Relaxed structures from a DFT study of a free-standing (101) film of 6 cation layers cut from tetragonal (P42/nmc) ZrO2; indexed on a 3.6 × 3.6 × 5.2 Å cell, bare, doped with 1 Nb for Zr and 1 N for O per 45 Å² cell

They can include metastable forms, forms that only their symmetry keeps from distorting, and reference structures, such as a clean host or a free molecule. Many lattices were held, and may come from another functional. Learned potentials proposed many of the starting structures, and made any amorphous part.

A film (1 N, 1 Nb, 47 O and 23 Zr atoms), relaxed in r2SCAN+rVV10:
72
Lattice="7.1895 0 0 3.5947 6.3247 0 0 0 30.5" pbc="T T F"
O 3.661 0.254 6.982
O 7.256 0.255 6.982
O 9.028 3.748 7.186
O 5.434 3.75 7.183
Zr 3.642 4.698 7.802
Zr 7.235 4.697 7.801
Zr 1.818 1.438 7.922
Zr 5.413 1.435 7.917
O 3.631 2.327 8.486
O 7.221 2.327 8.486
O 5.444 5.884 8.738
O 9.04 5.885 8.735
O 3.642 4.479 9.889
O 7.241 4.48 9.889
O 1.833 1.696 10.137
O 5.427 1.689 10.14
Zr 3.632 2.591 10.733
Zr 7.222 2.591 10.733
Zr 5.43 5.708 10.798
Zr 9.025 5.714 10.794
O 3.631 0.268 11.371
O 7.23 0.269 11.371
O 5.438 3.818 11.638
O 9.032 3.814 11.636
O 3.65 2.393 12.829
O 7.222 2.393 12.83
O 5.43 5.955 13.129
O 9.025 5.963 13.116
Zr 3.633 0.515 13.701
Zr 7.227 0.515 13.702
Zr 5.43 3.643 13.737
Zr 9.025 3.653 13.713
O 3.624 4.517 14.311
O 7.238 4.517 14.311
O 1.84 1.778 14.581
O 5.434 1.762 14.611
O 3.617 0.335 15.781
O 7.249 0.335 15.781
O 5.432 3.919 16.045
O 9.026 3.885 16.076
Zr 3.629 4.773 16.639
Zr 7.234 4.773 16.639
Zr 1.837 1.605 16.662
Zr 5.431 1.58 16.702
O 3.65 2.472 17.267
O 7.214 2.471 17.267
O 5.432 6.006 17.515
O 9.026 6.04 17.545
O 3.597 4.624 18.731
O 7.266 4.623 18.731
O 1.838 1.803 18.946
O 5.432 1.805 19.092
Zr 5.43 5.862 19.547
Zr 3.605 2.733 19.61
Zr 7.262 2.732 19.607
Zr 9.026 5.781 19.691
O 3.533 0.362 20.35
O 7.328 0.364 20.35
O 5.427 4.062 20.494
N 9.027 3.855 20.582
O 3.863 2.503 21.656
O 7 2.509 21.651
O 9.025 6.127 21.854
O 5.43 5.963 22.393
Zr 3.679 0.67 22.508
Zr 7.179 0.68 22.509
Zr 5.43 3.71 22.543
Nb 9.025 3.784 22.527
O 1.834 2.006 23.232
O 3.449 4.573 23.208
O 7.412 4.578 23.207
O 5.441 1.744 23.518

A film (1 N, 1 Nb, 47 O and 23 Zr atoms), relaxed in r2SCAN+rVV10:
72
Lattice="7.1895 0 0 3.5947 6.3247 0 0 0 30.5" pbc="T T F"
O 7.122 0.249 6.985
O 3.541 0.251 6.989
O 8.973 3.744 7.195
O 5.381 3.752 7.19
Zr 3.576 4.696 7.811
Zr 7.168 4.696 7.808
Zr 1.826 1.444 7.931
Zr 5.419 1.429 7.925
O 3.6 2.326 8.493
O 7.189 2.322 8.497
O 5.356 5.887 8.743
O 8.955 5.883 8.748
O 3.572 4.477 9.9
O 7.163 4.479 9.895
O 1.798 1.697 10.149
O 5.389 1.69 10.154
Zr 3.596 2.591 10.75
Zr 7.186 2.591 10.744
Zr 5.383 5.711 10.801
Zr 8.977 5.717 10.807
O 3.581 0.264 11.385
O 7.183 0.27 11.38
O 8.967 3.819 11.647
O 5.377 3.822 11.651
O 3.589 2.393 12.839
O 7.171 2.395 12.841
O 5.376 5.957 13.144
O 8.98 5.97 13.13
Zr 3.58 0.513 13.724
Zr 7.179 0.521 13.709
Zr 5.381 3.666 13.744
Zr 8.97 3.659 13.726
O 3.57 4.514 14.337
O 7.188 4.526 14.31
O 1.791 1.788 14.603
O 5.377 1.773 14.61
O 3.562 0.331 15.803
O 7.204 0.34 15.785
O 5.387 3.943 16.068
O 8.969 3.897 16.106
Zr 1.78 1.622 16.685
Zr 5.383 1.595 16.67
Zr 3.575 4.786 16.659
Zr 7.187 4.774 16.705
O 3.613 2.487 17.26
O 7.147 2.462 17.28
O 5.368 6.033 17.571
O 8.993 6.074 17.558
O 3.496 4.617 18.769
O 7.273 4.601 18.76
O 1.802 1.921 18.958
O 5.356 1.809 19.096
Zr 3.576 2.737 19.579
Zr 5.378 5.889 19.605
Zr 7.167 2.69 19.673
Zr 9.019 5.902 19.694
O 3.497 0.435 20.347
N 7.27 0.431 20.363
O 5.424 4.045 20.494
O 8.937 3.916 20.641
O 3.739 2.614 21.625
O 7.007 2.58 21.749
O 8.926 6.113 21.92
Zr 7.173 0.607 22.424
O 5.428 5.951 22.418
Zr 3.641 0.805 22.524
Zr 5.381 3.725 22.565
Nb 8.942 3.804 22.619
O 3.367 4.617 23.244
O 1.836 2.037 23.287
O 7.386 4.522 23.367
O 5.212 1.848 23.515

A film (1 N, 1 Nb, 47 O and 23 Zr atoms), relaxed in r2SCAN+rVV10:
72
Lattice="7.1895 0 0 3.5947 6.3247 0 0 0 30.6" pbc="T T F"
O 7.243 0.245 6.983
O 3.618 0.252 6.993
O 5.396 3.735 7.197
O 8.988 3.753 7.186
Zr 3.602 4.694 7.808
Zr 7.203 4.692 7.808
Zr 1.771 1.415 7.921
Zr 5.362 1.451 7.934
O 3.579 2.325 8.494
O 7.187 2.316 8.495
O 9.008 5.886 8.737
O 5.408 5.876 8.75
O 3.606 4.476 9.898
O 7.203 4.474 9.894
O 5.383 1.698 10.143
O 1.792 1.678 10.156
Zr 3.581 2.589 10.743
Zr 7.188 2.585 10.746
Zr 5.39 5.715 10.811
Zr 8.987 5.704 10.793
O 3.604 0.261 11.384
O 7.178 0.264 11.382
O 5.401 3.809 11.645
O 8.992 3.82 11.643
O 3.568 2.389 12.837
O 7.224 2.387 12.84
O 8.986 5.936 13.145
O 5.393 5.98 13.12
Zr 3.606 0.511 13.709
Zr 7.179 0.507 13.722
Zr 5.393 3.648 13.716
Zr 8.99 3.661 13.743
O 3.622 4.52 14.306
O 7.166 4.519 14.318
O 1.803 1.753 14.629
O 5.394 1.785 14.572
O 3.705 0.324 15.802
O 7.085 0.319 15.807
O 8.991 3.989 16.036
O 5.395 3.853 16.099
Zr 1.808 1.586 16.674
Zr 5.389 1.599 16.683
Zr 3.618 4.755 16.685
Zr 7.172 4.764 16.656
O 3.541 2.478 17.239
O 7.251 2.484 17.232
O 5.4 6.052 17.484
O 8.99 6.009 17.712
O 3.758 4.579 18.728
O 7.04 4.596 18.736
O 5.395 1.994 18.863
O 1.794 1.761 19.084
Zr 7.181 2.71 19.529
Zr 3.602 2.693 19.63
Zr 5.399 5.838 19.637
Nb 8.981 5.847 19.677
O 7.046 0.431 20.146
N 3.791 0.377 20.233
O 9.002 4.042 20.348
O 5.306 3.919 20.597
O 7.319 2.599 21.568
O 3.331 2.497 21.695
O 5.36 6.227 21.827
O 9.127 5.919 22.009
Zr 3.756 0.515 22.369
Zr 7.26 0.848 22.554
Zr 9.005 3.723 22.592
Zr 5.343 3.796 22.622
O 5.371 1.825 23.237
O 7.12 4.763 23.163
O 3.642 4.555 23.347
O 1.421 1.971 23.617

A film (1 N, 1 Nb, 47 O and 23 Zr atoms), relaxed in r2SCAN+rVV10:
72
Lattice="7.1895 0 0 3.5947 6.3247 0 0 0 30.6" pbc="T T F"
O 7.238 0.245 6.986
O 3.609 0.251 6.994
O 5.394 3.735 7.197
O 8.986 3.755 7.185
Zr 3.597 4.692 7.811
Zr 7.2 4.691 7.809
Zr 1.773 1.411 7.921
Zr 5.364 1.452 7.935
O 3.579 2.326 8.494
O 7.187 2.318 8.495
O 9.004 5.886 8.738
O 5.404 5.873 8.752
O 3.602 4.475 9.9
O 7.201 4.474 9.895
O 5.384 1.697 10.144
O 1.792 1.676 10.157
Zr 3.581 2.586 10.748
Zr 7.189 2.586 10.743
Zr 5.391 5.714 10.813
Zr 8.985 5.703 10.795
O 3.603 0.26 11.385
O 7.177 0.264 11.384
O 5.398 3.808 11.645
O 8.989 3.818 11.643
O 3.566 2.387 12.841
O 7.221 2.388 12.839
O 8.988 5.935 13.146
O 5.389 5.979 13.122
Zr 3.605 0.506 13.722
Zr 7.179 0.512 13.71
Zr 5.394 3.648 13.717
Zr 8.986 3.66 13.743
O 3.62 4.517 14.32
O 7.164 4.52 14.306
O 1.797 1.752 14.629
O 5.392 1.784 14.572
O 3.702 0.319 15.808
O 7.082 0.324 15.802
O 8.985 3.988 16.037
O 5.392 3.852 16.1
Zr 1.791 1.587 16.674
Zr 5.398 1.599 16.683
Zr 3.615 4.763 16.656
Zr 7.169 4.755 16.685
O 3.537 2.485 17.232
O 7.247 2.477 17.24
O 5.386 6.052 17.484
O 8.987 6.009 17.712
O 3.745 4.596 18.737
O 7.03 4.579 18.728
O 5.392 1.993 18.863
O 1.805 1.762 19.084
Zr 3.607 2.71 19.53
Zr 7.186 2.692 19.63
Zr 5.39 5.838 19.636
Nb 8.999 5.847 19.678
O 3.742 0.43 20.147
N 6.999 0.379 20.233
O 8.974 4.042 20.35
O 5.481 3.919 20.595
O 3.472 2.599 21.568
O 7.455 2.498 21.696
O 5.428 6.227 21.826
O 8.854 5.922 22.008
Zr 7.034 0.517 22.37
Zr 3.53 0.845 22.553
Zr 8.974 3.724 22.592
Zr 5.445 3.796 22.62
O 5.417 1.825 23.24
O 3.668 4.762 23.162
O 7.147 4.56 23.342
O 2.176 1.97 23.614

A film (1 N, 1 Nb, 47 O and 23 Zr atoms), relaxed in r2SCAN+rVV10:
72
Lattice="7.1895 0 0 3.5947 6.3247 0 0 0 30.4" pbc="T T F"
O 3.619 0.238 7.016
O 7.213 0.238 7.019
O 5.379 3.734 7.222
O 8.975 3.735 7.222
Zr 3.59 4.683 7.839
Zr 7.184 4.684 7.838
Zr 1.755 1.423 7.958
Zr 5.349 1.423 7.958
O 3.571 2.308 8.527
O 7.166 2.312 8.521
O 5.398 5.872 8.775
O 8.99 5.871 8.775
O 3.593 4.465 9.926
O 7.188 4.464 9.927
O 1.773 1.681 10.18
O 5.374 1.681 10.18
Zr 3.572 2.576 10.778
Zr 7.167 2.58 10.772
Zr 5.377 5.699 10.833
Zr 8.972 5.699 10.833
O 7.174 0.249 11.42
O 3.58 0.258 11.4
O 5.383 3.807 11.678
O 8.983 3.807 11.678
O 3.585 2.379 12.874
O 7.179 2.383 12.862
O 5.386 5.951 13.164
O 8.966 5.951 13.164
Zr 3.581 0.503 13.744
Zr 7.176 0.505 13.738
Zr 5.384 3.649 13.765
Zr 8.971 3.649 13.765
O 3.583 4.521 14.328
O 7.178 4.494 14.371
O 1.772 1.767 14.635
O 5.396 1.767 14.634
O 3.583 0.334 15.804
O 7.179 0.325 15.834
O 5.351 3.897 16.124
O 9.007 3.896 16.125
Zr 1.797 1.592 16.704
Zr 5.371 1.591 16.704
Zr 3.585 4.785 16.68
Zr 7.18 4.766 16.747
O 7.178 2.486 17.237
O 3.585 2.39 17.411
O 5.438 6.054 17.596
O 8.919 6.054 17.595
O 3.584 4.63 18.725
N 7.181 4.525 18.897
O 1.658 1.876 19.068
O 5.51 1.872 19.068
Nb 7.178 2.769 19.549
Zr 3.584 2.731 19.67
Zr 5.382 5.802 19.682
Zr 8.975 5.804 19.684
O 3.582 0.523 20.189
O 7.18 0.294 20.376
O 5.204 3.926 20.545
O 9.16 3.929 20.55
O 7.182 2.606 21.503
O 3.592 2.5 21.791
O 5.467 6.031 21.921
O 8.891 6.039 21.922
Zr 3.579 0.616 22.468
Zr 7.177 0.683 22.481
Zr 5.383 3.737 22.607
Zr 8.98 3.739 22.609
O 3.585 4.72 23.219
O 7.182 4.591 23.285
O 1.629 1.818 23.378
O 5.558 1.823 23.384

A film (1 N, 1 Nb, 47 O and 23 Zr atoms), relaxed in r2SCAN+rVV10:
72
Lattice="7.1895 0 0 3.5947 6.3247 0 0 0 30.5" pbc="T T F"
O 3.341 0.202 6.986
O 7.157 0.292 7.164
O 9.004 3.819 7.235
O 5.339 3.692 7.301
Zr 3.548 4.671 7.888
Zr 7.18 4.718 7.927
Zr 1.843 1.321 7.998
Zr 5.507 1.55 8.044
O 7.248 2.44 8.539
O 3.592 2.253 8.642
O 8.831 5.932 8.798
O 5.41 5.829 8.88
O 3.501 4.492 9.927
O 7.184 4.48 10.087
O 5.48 1.705 10.211
O 1.742 1.646 10.267
Zr 3.592 2.565 10.824
Zr 7.225 2.596 10.844
Zr 8.976 5.705 10.857
Zr 5.395 5.715 10.965
O 3.619 0.367 11.361
O 7.153 0.186 11.585
O 5.233 3.782 11.737
O 9.089 3.81 11.759
O 7.193 2.438 12.885
O 3.579 2.285 13.033
N 5.532 5.959 13.238
O 8.823 5.978 13.26
Nb 3.506 0.486 13.775
Zr 7.183 0.518 13.813
Zr 8.962 3.644 13.837
Zr 5.398 3.673 13.83
O 3.566 4.572 14.33
O 7.2 4.406 14.545
O 1.697 1.77 14.704
O 5.558 1.803 14.715
O 3.599 0.359 15.743
O 7.204 0.308 15.939
O 5.34 3.913 16.175
O 9.034 3.883 16.191
Zr 5.414 1.601 16.75
Zr 7.19 4.772 16.745
Zr 1.785 1.601 16.781
Zr 3.587 4.77 16.756
O 7.188 2.515 17.33
O 3.606 2.404 17.384
O 5.498 6.043 17.637
O 8.891 6.042 17.623
O 3.584 4.628 18.813
O 7.194 4.597 18.864
O 1.781 1.842 19.101
O 5.424 1.822 19.118
Zr 3.607 2.709 19.667
Zr 7.194 2.72 19.702
Zr 5.427 5.838 19.735
Zr 8.99 5.846 19.733
O 3.607 0.438 20.318
O 7.216 0.384 20.349
O 5.363 3.949 20.577
O 8.989 3.954 20.593
O 3.581 2.552 21.732
O 7.156 2.535 21.751
O 5.433 6.088 21.989
O 8.996 6.119 21.983
Zr 7.253 0.625 22.543
Zr 3.646 0.702 22.572
Zr 5.392 3.729 22.671
Zr 8.976 3.735 22.672
O 3.596 4.704 23.279
O 7.199 4.661 23.302
O 1.769 1.844 23.482
O 5.305 1.864 23.514

A film (1 N, 1 Nb, 47 O and 23 Zr atoms), relaxed in r2SCAN+rVV10:
72
Lattice="7.1895 0 0 3.5947 6.3247 0 0 0 30.4" pbc="T T F"
O 3.647 0.235 6.986
O 7.214 0.24 7.009
O 5.38 3.737 7.197
O 8.994 3.727 7.203
Zr 3.601 4.678 7.814
Zr 7.192 4.684 7.822
Zr 1.754 1.434 7.939
Zr 5.358 1.41 7.933
O 3.581 2.293 8.526
O 7.172 2.329 8.48
O 5.423 5.874 8.747
O 8.989 5.863 8.756
O 3.61 4.468 9.892
O 7.195 4.462 9.92
O 1.764 1.676 10.157
O 5.401 1.671 10.159
Zr 3.584 2.569 10.753
Zr 7.175 2.58 10.756
Zr 5.386 5.698 10.807
Zr 8.983 5.7 10.813
O 3.589 0.282 11.341
O 7.185 0.218 11.444
O 5.368 3.801 11.653
O 9.019 3.802 11.652
O 7.191 2.385 12.816
O 3.596 2.363 12.882
O 5.44 5.95 13.142
O 8.933 5.952 13.142
Zr 3.59 0.509 13.715
Zr 7.187 0.476 13.74
Zr 5.39 3.647 13.735
Zr 8.985 3.646 13.734
O 3.592 4.566 14.148
O 7.188 4.441 14.438
O 1.692 1.772 14.637
O 5.498 1.772 14.638
O 3.594 0.372 15.751
O 7.191 0.196 15.905
O 5.257 3.975 16.095
O 9.119 3.974 16.096
Zr 1.807 1.574 16.708
Zr 5.381 1.574 16.708
Zr 7.189 4.8 16.692
Nb 3.593 4.733 16.786
O 7.188 2.538 17.126
O 3.594 2.454 17.292
O 5.555 6.047 17.566
O 8.825 6.047 17.564
N 3.595 4.68 18.659
O 7.193 4.566 18.796
O 1.756 1.847 18.985
O 5.432 1.845 18.986
Zr 3.594 2.735 19.595
Zr 7.188 2.706 19.629
Zr 5.376 5.823 19.664
Zr 8.997 5.823 19.664
O 3.591 0.438 20.225
O 7.187 0.419 20.305
O 5.347 3.935 20.515
O 9.04 3.935 20.518
O 3.603 2.531 21.679
O 7.195 2.57 21.663
O 5.405 6.084 21.906
O 8.966 6.087 21.906
Zr 3.583 0.654 22.456
Zr 7.179 0.67 22.491
Zr 5.394 3.728 22.606
Zr 8.988 3.728 22.607
O 3.594 4.689 23.219
O 7.19 4.666 23.234
O 1.776 1.836 23.411
O 5.442 1.838 23.414

A film (1 N, 1 Nb, 47 O and 23 Zr atoms), relaxed in r2SCAN+rVV10:
72
Lattice="7.1895 0 0 3.5947 6.3247 0 0 0 30.5" pbc="T T F"
O 3.502 0.212 7.001
O 7.163 0.235 7.035
O 5.382 3.696 7.235
O 8.988 3.743 7.211
Zr 3.575 4.666 7.842
Zr 7.182 4.673 7.842
Zr 1.83 1.369 7.943
Zr 5.439 1.455 7.974
O 3.591 2.282 8.532
O 7.218 2.315 8.525
O 5.373 5.847 8.785
O 8.946 5.868 8.762
O 3.588 4.447 9.92
O 7.157 4.454 9.938
O 1.797 1.639 10.197
O 5.408 1.693 10.167
Zr 3.586 2.556 10.782
Zr 7.214 2.565 10.78
Zr 5.396 5.693 10.85
Zr 8.982 5.681 10.812
O 7.164 0.233 11.414
O 3.617 0.256 11.398
O 5.373 3.774 11.702
O 8.985 3.804 11.652
O 3.494 2.361 12.894
O 7.289 2.357 12.875
O 5.394 5.996 13.132
O 8.976 5.887 13.184
Zr 7.167 0.477 13.732
Zr 3.609 0.475 13.767
Zr 5.369 3.631 13.761
Zr 8.977 3.627 13.77
O 3.627 4.522 14.329
O 7.127 4.484 14.336
O 5.402 1.769 14.576
O 1.794 1.718 14.773
O 3.769 0.265 15.796
O 7.093 0.316 15.814
O 8.985 3.983 15.978
O 5.349 3.831 16.181
Nb 1.667 1.596 16.743
Zr 5.374 1.555 16.704
Zr 7.182 4.725 16.678
Zr 3.558 4.762 16.681
O 3.412 2.409 17.256
N 7.298 2.45 17.292
O 5.368 6.117 17.48
O 9.009 5.961 17.631
O 3.726 4.569 18.756
O 7.056 4.644 18.769
O 5.334 1.874 18.936
O 1.774 1.712 19.15
Zr 3.547 2.681 19.599
Zr 7.15 2.705 19.599
Zr 5.36 5.832 19.683
Zr 8.91 5.813 19.677
O 3.607 0.418 20.292
O 7.075 0.378 20.264
O 8.951 3.923 20.427
O 5.447 3.899 20.572
O 3.541 2.564 21.646
O 7.297 2.472 21.697
O 5.345 6.128 21.865
O 8.922 5.975 21.966
Zr 7.063 0.56 22.459
Zr 3.516 0.708 22.516
Zr 5.392 3.725 22.615
Zr 8.961 3.68 22.58
O 7.137 4.62 23.246
O 3.607 4.683 23.213
O 5.382 1.789 23.353
O 1.974 1.847 23.499
